Simulation summary

Crystal & Space group & Case & Method & Remark & Result \\
\hline
YMn₇O₁₂ & #204 & Pb_Mn center (4-fold site), 1 in 14 & GGA-PBEsol & not the ground state & density of states within about 0.4 eV of the Fermi level 0.397 states/eV per atom; spin polarisation near the Fermi level -8.88 %; largest spin moment on one atom 3.685 μB \\
BaFe₂Se₄ (100) surface & #87 & 7.7 Å film & r²SCAN & - & density of states within about 0.2 eV of the Fermi level 0.418 states/eV per atom; spin polarisation near the Fermi level 76.18 %; largest spin moment on one atom 2.769 μB \\
RuAgO₄ & #88 & - & MACE-MPA-0 (machine-learned potential) & - & volume 13.8 Å³ per atom \\
In₇N₂P₂Sb₃ & #160 & neutral v_In center (site 1 of 7), 42-atom cell & r²SCAN & - & mean outward shift of the defect site's first shell of neighbours -0.487 Å; largest shift of a host atom 0.535 Å \\
Fe₄Ir & #87 & - & PBEsol+DMFT & - & largest lasting moment of a d shell in the paramagnet 1.963 μB; largest instantaneous moment of a d shell 2.441 μB \\
TaPtCuZn & #216 & Ni_Pt center, 1 in 8 & LDA & doubtful: it includes the strain energy of another functional's geometry & substitution energy 0.77 eV \\
Rh₂Si (100) surface & #62 & 10.7 Å film & r²SCAN & - & mean distance to the nearest neighbour 2.418 Å; distance between the film's outermost nuclei 10.24 Å; shortest distance between two atoms 2.378 Å \\
MoI3 & Pmmn & neutral Mo-on-I antisite (site 2 of 4), 32-atom cell & HSE & - & computed widest gap near the Fermi level 1.494 eV; computed gap between filled and empty levels 1.494 eV; net spin moment of the cell 1 μB; largest spin moment on one atom 2.335 μB \\
SrCuZn₃ (100) surface & #63 & 9.0 Å film & HSE & - & work function 3.44 eV \\
ordered Cd₀.₇₅Zn₀.₂₅S₀.₅Se₀.₅ & #35 & - & r²SCAN & - & lattice constant a 8.291 Å; lattice constant b 8.353 Å; lattice constant c 5.881 Å \\
Mg₂IrCu₃ & #166 & neutral Bᵢ center, 24-atom cell & LDA & - & density of states within about 0.4 eV of the Fermi level 0.335 states/eV per atom \\
Y₆FeSb₂ & #189 & Sn_Sb center, 25% Sn & r²SCAN & - & density of states within about 0.4 eV of the Fermi level 0.793 states/eV per atom; spin polarisation near the Fermi level 1.01 %; net spin moment of the cell 2.238 μB; largest spin moment on one atom 2.540 μB \\